SG4 gives InCu$_2$ (Cmcm) a density of states within about 0.4 eV of the Fermi energy of 0.278 states/eV per atom.
DFT (PBEsol) predicts that a neutral iodine monovacancy (V$_{I}$) (site 1 of 3) in CuI$_3$ (P$\bar{1}$) (32 atoms/cell) has a density of states within about 0.4 eV of the Fermi energy of 0.561 states/eV per atom.
r2SCAN meta-GGA gives zirconium substituting for hafnium (Zr$_{Hf}$) in Al$_3$Pd$_4$Hf (R$\bar{3}$m) (substitution level 1/4) a density of states within about 0.4 eV of the Fermi energy of 0.446 states/eV per atom.
r²SCAN+rVV10 predicts that rhenium substituting for niobium (Re$_{Nb}$) in 1T-niobium(IV) selenide (P$\bar{3}$m1) (substitution level 1/9) has a density of states within about 0.4 eV of the Fermi energy of 0.388 states/eV per atom.